With WC, we obtain for tetragonal VCaO2H in P4/mmm (remark: not the ground state; doubtful) a calculated VBM–CBM gap of 0.00 eV.
With HSE06, we obtain for monoclinic BiLu2AsO8 in C2 (-1.2% biaxial strain in the (001) plane) a calculated VBM–CBM gap of 3.16 eV.